Simulation summary

With r2SCAN meta-GGA, we obtain for Ti_Sc (site 2 of 3) in Sc5Ir6Sn [No. 12] (1 out of 10) a DOS near EF (about ±0.4 eV) of 0.289 states/eV per atom.
With r2SCAN+SOC, we obtain for Mo_Ta^{0} (next to 2 Mo and 6 W) in Ta3W2Mo [No. 65] (periodic cell with 36 atoms) a DOS near EF (about ±0.4 eV) of 0.687 states/eV per atom.
Calculations on Co substituting for Ta in Ta2Si [I4/mcm] (1 in 16) with r2SCAN+SOC yield a DOS near EF (about ±0.4 eV) of 0.530 states/eV per atom.
With HSE06 hybrid DFT, we obtain for Al_B in molybdenum triboride (MoB3) [No. 166] (1 out of 24) a DOS near EF (about ±0.4 eV) of 0.097 states/eV per atom.
With GGA-PBEsol, we obtain for In_Ag in Sr2YAg2 [No. 127] (1 out of 12) a DOS near EF (about ±0.4 eV) of 0.915 states/eV per atom.
With DFT-LDA, we obtain for a neutral As vacancy (site 3 of 4) in As8Te3 [C2/m] (33-atom cell) a DOS near EF (about ±0.4 eV) of 0.336 states/eV per atom.
With r2SCAN+SOC, we obtain for PtAgF6 [P-31c] a DOS near EF (about ±0.4 eV) of 0.688 states/eV per atom.
With r2SCAN+rVV10, we obtain for Hf6NiPd5Ga6 [No. 143] (two solute atoms far from each other) a DOS near EF (about ±0.4 eV) of 0.365 states/eV per atom and a pairwise interaction energy ΔE_int (positive = repulsive) of 0.016 eV.
With r2SCAN meta-GGA, we obtain for V_Ti^{0} in ZrTiAs2Te2 [No. 44] (periodic cell with 30 atoms) a DOS near EF (about ±0.4 eV) of 0.384 states/eV per atom.
With r2SCAN meta-GGA, we obtain for a two-dimensional structure of HfSbS4 a DOS near EF (about ±0.4 eV) of 0.251 states/eV per atom.
With GGA-PBEsol, we obtain for Fe3Te4 [R-3] a DOS near EF (about ±0.4 eV) of 0.752 states/eV per atom, a spin polarisation of the electronic states near the Fermi level of 22.62 % and a largest on-site spin moment of 1.547 μB.
With DFT-LDA, we obtain for B_i^{0} in nickel diantimonide (NiSb2) [No. 205] (periodic cell with 24 atoms) a DOS near EF (about ±0.4 eV) of 0.398 states/eV per atom.
Calculations on As_S (site 2 of 7) in Hf2Nb2S7Te [No. 8] (1 out of 14) with rVV10 yield a DOS near EF (about ±0.4 eV) of 0.459 states/eV per atom.
With GGA-PBEsol, we obtain for IrPtSi [No. 216] a DOS near EF (about ±0.4 eV) of 0.319 states/eV per atom.
Calculations on Ga_Si (next to 3 Co and 6 Nb) in Nb3Co3GeSi2 [No. 174] (Ga doping level: 16.7%) with LAK yield a DOS near EF (about ±0.4 eV) of 0.617 states/eV per atom, a spin polarisation of the electronic states near the Fermi level of -4.85 %, a total magnetic moment per cell of 14.77 μB and a largest on-site spin moment of 1.429 μB.
Calculations on Ir3Rh [No. 194] with HSE06 hybrid DFT yield a DOS near EF (about ±0.4 eV) of 0.783 states/eV per atom.
With LDA (VWN), we obtain for a two-dimensional structure of tantalum(IV) sulfide (TaS2) a DOS near EF (about ±0.4 eV) of 0.482 states/eV per atom.
Calculations on HfTaPd6 [No. 194] with r2SCAN+D3(BJ)-ATM yield a DOS near EF (about ±0.4 eV) of 0.307 states/eV per atom.
Calculations on tantalum metal (Ta) [No. 194] with GGA-PBEsol yield a DOS near EF (about ±0.4 eV) of 0.718 states/eV per atom.
With optPBE-vdW, we obtain for La2Ti13Se12 [No. 12] (two solute atoms far from each other) a DOS near EF (about ±0.4 eV) of 0.773 states/eV per atom.
With r2SCAN meta-GGA, we obtain for SrAg4Zn [No. 187] a DOS near EF (about ±0.4 eV) of 0.359 states/eV per atom, a Hill-averaged shear modulus GH of 25.40 GPa, an aggregate Young's modulus Y (VRH) of 67.91 GPa, a C11 of 100.1 GPa, a C12 of 43.78 GPa and a C13 of 56.31 GPa.
With GGA-PBEsol, we obtain for Sc2Ti2MoAl3 [No. 22] (remark: doubtful: the average over energy may be far from the value at the Fermi level itself, and can even change the other way) a DOS near EF (about ±0.4 eV) of 0.550 states/eV per atom.
Calculations on V_Al^{0} (next to 3 Al and 2 Rh) in BaRhAl6 [No. 123] (periodic cell with 32 atoms) with GGA-PBEsol yield a DOS near EF (about ±0.4 eV) of 0.436 states/eV per atom.
With DFT-LDA, we obtain for C_As in In3AlN3As [No. 6] (1 out of 4) (remark: doubtful: the cells may differ in a second way, such as a distortion that only some of them made, so their differences needn't come from the stated change) a DOS near EF (about ±0.4 eV) of 0.074 states/eV per atom.